{"formula": "the aqueous reaction H2O + SiH(OH)2(OSiH3) → SiH3(OH) + SiH(OH)3", "case": "undissociated molecules at 1 mol/L in pure water, no explicit solvent", "xc": "DLPNO-CCSD(T)/CBS//B3LYP-D4 plus ωB97M-V/SMD solvation", "remark": "checked against only a few measurements", "ΔrG(25 °C) [kJ/mol]": 6.7}
{"formula": "solution-phase reaction SiF3(OGe(OH)3) + H3PO4 = SiF3(OP(O)(OH)2) + Ge(OH)4 (as written, in water)", "case": "pure water as a continuum only, non-dissociated solutes at 1 mol/L", "xc": "ωB97M-V/SMD//B3LYP-D4", "remark": "checked against only a few measurements", "ΔrG(25 °C) [kJ/mol]": 21.0, "electronic energy of reaction [kJ/mol]": 22.5}
{"formula": "transformation of HF plus Ge(OH)(GeH3)2(SiH3) into GeF(OH)(GeH3)2 plus SiH4 under aqueous conditions", "case": "pure water as a continuum only, non-dissociated solutes at 1 mol/L", "xc": "r2SCAN-D4/SMD//B3LYP-D4", "remark": "checked against only a few measurements; the continuum hydrates HF too weakly", "ΔrG(25 °C) [kJ/mol]": -59.3}
{"formula": "transformation of H2O plus SiH(SiH3)2(OSiH3) into SiH(OH)(SiH3)(OSiH3) plus SiH4 under aqueous conditions", "case": "pure water as a continuum only, non-dissociated solutes at 1 mol/L", "xc": "ωB97M-V/C-PCM//B3LYP-D4", "remark": "checked against only a few measurements", "ΔrG(25 °C) [kJ/mol]": -113.9}
{"formula": "transformation of NH2OH plus Si(OH)(NH2)2(NHSiH3) into Si(OH)(NH2)2(ONH2) plus SiH3(NH2) under aqueous conditions", "case": "pure water as a continuum only, non-dissociated solutes at 1 mol/L", "xc": "ωB97M-V/SMD//B3LYP-D4", "remark": "checked against only a few measurements", "ΔrG(25 °C) [kJ/mol]": -26.4, "electronic energy of reaction [kJ/mol]": -21.6}
{"formula": "the aqueous reaction HF + Si(OH)(OSiH3)3 → SiH3(OH) + SiF(OH)(OSiH3)2", "case": "undissociated molecules at 1 mol/L in pure water, no explicit solvent", "xc": "PBE0-D3(BJ)/SMD//B3LYP-D4", "remark": "checked against only a few measurements; the continuum hydrates HF too weakly", "ΔrG(25 °C) [kJ/mol]": -24.5}
{"formula": "[SiH2(OH)(BH3)]⁻ + H2O → [BH4]⁻ + SiH2(OH)2 (in water)", "case": "pure water as a continuum only, non-dissociated solutes at 1 mol/L", "xc": "ωB97M-V/SMD//B3LYP-D4", "remark": "checked against only a few measurements", "ΔrG(25 °C) [kJ/mol]": -101.6, "electronic energy of reaction [kJ/mol]": -90.1}
{"formula": "transformation of H2O2 plus GeHF(GeH3)2 into H2O plus GeF(OH)(GeH3)2 under aqueous conditions", "case": "pure water as a continuum only, non-dissociated solutes at 1 mol/L", "xc": "PBE0-D3(BJ)/SMD//B3LYP-D4", "remark": "checked against only a few measurements", "ΔrG(25 °C) [kJ/mol]": -370.6}
{"formula": "the aqueous reaction HF + GeH(OH)(SiH3)2 → GeHF(OH)(SiH3) + SiH4", "case": "undissociated molecules at 1 mol/L in pure water, no explicit solvent", "xc": "ωB97M-V/C-PCM//B3LYP-D4", "remark": "checked against only a few measurements", "ΔrG(25 °C) [kJ/mol]": -65.5}
{"formula": "transformation of HCl plus In(OH)2(NH2)(H2O) into NH3 plus InCl(OH)2(H2O) under aqueous conditions", "case": "pure water as a continuum only, non-dissociated solutes at 1 mol/L", "xc": "ωB97M-V/SMD//B3LYP-D4", "remark": "checked against only a few measurements", "ΔrG(25 °C) [kJ/mol]": -55.4, "electronic energy of reaction [kJ/mol]": -58.9}
{"formula": "the aqueous reaction H2O2 + Ge(SiH3)3(SiH2OH) → H2O + Ge(SiH3)3(OSiH2OH)", "case": "undissociated molecules at 1 mol/L in pure water, no explicit solvent", "xc": "ωB97M-V/SMD//B3LYP-D4", "remark": "checked against only a few measurements", "ΔrG(25 °C) [kJ/mol]": -432.9, "electronic energy of reaction [kJ/mol]": -448.3}
{"formula": "solution-phase reaction Ta(O)(OH)2(NHTa(O)(OH)2) + H3PO4 = Ta(O)(OH)2(OP(O)(OH)2) + Ta(O)(OH)2(NH2) (as written, in water)", "case": "pure water as a continuum only, non-dissociated solutes at 1 mol/L", "xc": "LC-ωPBE-D3(BJ)/SMD//B3LYP-D4", "remark": "checked against only a few measurements", "ΔrG(25 °C) [kJ/mol]": -52.7}